One impact of a neutral 25 eV He atom on Si(100)-(2×1) with H-saturated dimers (1 H on each dimer Si) (incident along the normal, on a line that passes 1.92 Å from Si 1.2 Å below the top and 0.14 Å from Si 2.5 Å below the top, slab at 0 K, at the moment of the greatest force on the projectile) was studied in r2SCAN+rVV10 on r2SCAN geometries (remark: not checked against measurements; the pseudopotentials make the closest collision's repulsion too low; one trajectory, not a mean), where its system potential energy measured from that of the unperturbed target and the free projectile equals 21.84 eV.
One impact of a neutral 15 eV He atom on bare W(100) surface (incident along the normal, on a line that passes 0.19 Å from W 1.5 Å below the top and 0.21 Å from W 4.7 Å below the top, slab at 0 K, at the moment of the greatest force on the projectile) was studied in PBEsol on r2SCAN geometries (remark: not checked against measurements; one trajectory, not a mean), where its system potential energy measured from that of the unperturbed target and the free projectile equals 13.45 eV.